Computed values

Task: estimate the r2SCAN+rVV10 result for LaPdIn₅ (P4/mmm).
Answer: net magnetization 0.0 μB/atom

Task: estimate the r2SCAN+rVV10 result for ordered Ba₀.₅Ca₀.₅F₂ (Cmc2₁).
Answer: net magnetization 0.0 μB/atom

Task: estimate the r²SCAN result for rocksalt strontium monoxide.
Answer: net magnetization 0.0 μB/atom

Task: estimate the r2SCAN+rVV10 result for Ca₂Al₂S₅ (P3̄m1).
Answer: net magnetization 0.0 μB/atom

Task: estimate the r2SCANh result for CdIn₂SnAs₄ (I4̄2m).
Answer: net magnetization 0.0 μB/atom

Q: What does r2SCAN+rVV10 give for MgPd₂Pt₅ (I4/mmm)?
A: The net magnetization is 0.0 μB/atom.

Task: estimate the r2SCAN+rVV10 result for CsNdZnTe₃ (Cmcm) (remark: 4f moments left out).
Answer: net magnetization 0.0 μB/atom

Task: estimate the r²SCAN result for Ca2CuFeO3Se (P4/nmm).
Answer: net magnetization 0.0 μB/atom

Task: estimate the PBE0 result for Ba₃BP₃O₁₂ (Ibca).
Answer: net magnetization 0.0 μB/atom

Task: estimate the LDA result for PrNdSb₄ (C2/m) (remark: 4f moments left out).
Answer: net magnetization 0.0 μB/atom

Task: estimate the r²SCAN result for Ni₁₉Ge₁₂ (C2).
Answer: net magnetization 0.0 μB/atom

Q: What does r²SCAN give for V2CAs (P63/mmc)?
A: The net magnetization is 0.0 μB/atom.

Q: What does HSE give for wurtz-stannite Cu₂HgSiS₄?
A: The net magnetization is 0.0 μB/atom.

Q: What does r²SCAN give for NaInSn₂ (P2₁2₁2₁)?
A: The net magnetization is 0.0 μB/atom.

Q: What does r2SCAN+rVV10 give for ZnSbAs (R3m)?
A: The net magnetization is 0.0 μB/atom.

Q: What does r2SCAN+rVV10 give for Tl₃ScSe₃ (P2₁/m)?
A: The net magnetization is 0.0 μB/atom.